Compound; Symmetry; Case; Method; Remark; Result
MoWC; P3m1; -; PET-MAD-S 1.6 (machine-learned potential); -; "modulus of rigidity (Hill average) 124.9 GPa; isotropic Young's modulus in the Voigt–Reuss–Hill (VRH) scheme 327.5 GPa; second-order elastic constant C11 461.9 GPa; second-order elastic constant C12 191.4 GPa; second-order elastic constant C13 205.1 GPa; second-order elastic constant C33 474.9 GPa"
HfTi2CN2; P3m1; -; DFT-PBEsol; -; "length of lattice vector a 3.082 Å; cell parameter along the c axis 7.485 Å"
AlMg; P2/m; Li-for-Mg substitution (13-fold site), with 5.56% lithium; DFT-r2SCAN; -; DOS within ~0.4 eV of E_F 0.387 states/eV per atom
2H-SnS2; P-3m1; -; MACE-MPA-0+D3(BJ) (machine-learned potential); -; mean atomic volume 22 Å3/atom
ordered Ge0.75Si0.25; P63mc; (10-10) facet, 7.0 Å film with H-terminated surfaces; DFT (LDA); -; valence band maximum below the vacuum level 4.7 eV
Ag2Pd; Immm; (0 0 1) facet, 8.6 Å slab; DFT-PBE; -; WF 4.3 eV
ordered Hf0.5Zr0.5GeO4; P422; -; DFT (LDA); doubtful; m_e* 1.20 m0
MoN2; P63/mmc; Nb-for-Mo substitution, 1/8 substitution; DFT (LDA); doubtful: it includes the strain energy of another functional's geometry; ΔE_sub -0.3 eV